Computed values

When orthorhombic Al3In2P4Sb (space group #44) is calculated with MS1 (remark: doubtful), the electron effective mass is 0.36 m₀.